r2SCAN+rVV10 run on C2H8N4O4S2 (P-1) finished: theoretical bandgap energy = 3.14 eV
r²SCAN run on LaPt2Sb2 (P4/nmm) finished: theoretical bandgap energy = 0.00 eV
HSE run on MgUB2O7 (Pbcm) finished: theoretical bandgap energy = 4.37 eV
HSE run on La5NiRe3O16 (P-1) finished: theoretical bandgap energy = 1.44 eV
r²SCAN run on BaPd8As4 (I4/m) finished: theoretical bandgap energy = 0.00 eV
HSE run on Li2SrPuCl8 (P2/m) finished: theoretical bandgap energy = 2.48 eV
HSE run on Rb3Bi2Br9 (P21/c) finished: theoretical bandgap energy = 3.56 eV; vs lab value: Rb3Bi2Br9 (orthorhombic, Pnma): band gap 2.62 eV
r2SCAN+U run on Y2CuO4 (I4/mmm) finished: theoretical bandgap energy = 1.03 eV
r2SCAN+rVV10 run on CsRbNaBi (P63mc) finished: theoretical bandgap energy = 0.37 eV
r²SCAN run on Cs2CdP2O7 (Pnma) finished: theoretical bandgap energy = 4.18 eV
HSE run on Cs3Bi5Cu2S10 (Pnnm) finished: theoretical bandgap energy = 1.45 eV
HSE run on Cs3AgMn2Br9 (P-3m1) finished: theoretical bandgap energy = 0.00 eV
r²SCAN run on Sr2Mg5Zn4 (C2/m) finished: theoretical bandgap energy = 0.00 eV
HSE run on SrGdAgSe2S (Cmcm) finished: theoretical bandgap energy = 2.26 eV
HSE run on Ba2Sc2O5 (Ima2) finished: theoretical bandgap energy = 4.21 eV
HSE run on Na3Mg2US6 (C2/m) finished: theoretical bandgap energy = 2.96 eV
HSE run on Ca3Ni3PdO8 (R-3m) finished: theoretical bandgap energy = 2.90 eV
r²SCAN run on Pd2CuAu (R-3m) finished: theoretical bandgap energy = 0.00 eV
HSE run on MoO(PO4) (P-1) finished: theoretical bandgap energy = 2.30 eV
HSE run on (NH4)2Se2 (Amm2) finished: theoretical bandgap energy = 1.40 eV
HSE run on NaIn3Cr2Cl9 (C2/m) finished: theoretical bandgap energy = 0.52 eV
HSE run on LaPt2Au3 (Imm2) finished: theoretical bandgap energy = 0.00 eV
HSE run on KSr2AcS4 (P2/m) finished: theoretical bandgap energy = 2.69 eV
HSE run on ScVO2Br2 (Pmm2) finished: theoretical bandgap energy = 2.65 eV